At the transition-state theory on RPBE with PBEsol's prefactor level, one Ti adatom at the triangular-microfaceted B step of the Pd(111) surface (remark: the same calculation in r2SCAN+rVV10 missed its lab check on barriers; the adatom is metastable, as it's lower once it enters or rearranges the surface; the slab's magnetism may be an artefact) shows a per-path rate constant for hopping along the foot of the step at 25 °C of 6.1e+08 s⁻¹, a per-path rate constant for hopping along the foot of the step at 100 °C of 3.2e+09 s⁻¹, a per-path rate constant for hopping along the foot of the step at 250 °C of 2.1e+10 s⁻¹ and a per-path rate constant for hopping along the foot of the step at 400 °C of 5.8e+10 s⁻¹.